Compound & System & Method & Remark & Result \\
\hline
bare α-Al2O3(0001) & surface O atom (bonded to 3 Al, and to C of the adsorbate; 0.1 Å below the adsorbate-free surface's top heavy atom) beside intact adsorbed CH2, coverage 0.73 per nm² & PBEsol ΔSCF on r2SCAN+rVV10 geometries & - & binding energy E$_b$ of the oxygen 1s level with respect to the vacuum level of the surface without adsorbates (calibrated to one measured line) 537.00 eV; oxygen 1s core-electron binding energy shift (ΔCEBE) from the same level in the substrate 1.53 eV \\
surface-hydroxylated m-HfO$_2$($\bar{1}$11) (2.3 OH_t and 2.3 OH_br per nm²) & surface O atom (bonded to 2 Hf, and to In of the adsorbate; 0.7 Å below the adsorbate-free surface's top heavy atom) beside the adsorbed product of the step O-H* + InMe3 → O-InMe2* + CH4, adsorption density 0.76 nm⁻² & PBEsol ΔSCF on r2SCAN+rVV10 geometries & its lab check passed, but had no case like this; the product may have lower forms & binding energy E$_b$ of the oxygen 1s level with respect to the vacuum level of the surface without adsorbates (calibrated to one measured line) 535.00 eV; oxygen 1s core-electron binding energy shift (ΔCEBE) from the same level in the substrate -0.35 eV \\
bare monoclinic ZrO2(-111) & surface O atom (bonded to 2 Zr, and to Ti of the adsorbate; 0.1 Å above the adsorbate-free surface's top heavy atom) beside reacted Ti(OiPr)4 (split into C9H21O3Ti (on O and Zr) and C3H7O (on Zr)), coverage 0.56 per nm² & PBEsol ΔSCF on r2SCAN+rVV10 geometries & its lab check passed, but had no case like this; other products may be lower & binding energy E$_b$ of the oxygen 1s level with respect to the vacuum level of the surface without adsorbates (calibrated to one measured line) 535.13 eV; oxygen 1s core-electron binding energy shift (ΔCEBE) from the same level in the substrate -0.21 eV \\
clean Pt(111) & O atom (bonded to 3 Pt of the surface) of adsorbed atomic O, adsorption density 0.94 nm⁻² & r2SCAN ΔSCF on r2SCAN+rVV10 geometries & - & E$_B$(O 1s) (E$_F$ = 0, calibrated to one experimental line) 529.90 eV \\